Simulation summary

PBEsol on r²SCAN geometries gives the Nb_Si defect in zirconium disilicide [Cmcm, #63] (most stable of the symmetry-inequivalent sites) (remark: not checked against measurements) a solution energy of Nb relative to bulk Nb and bulk Si of 1.63 eV.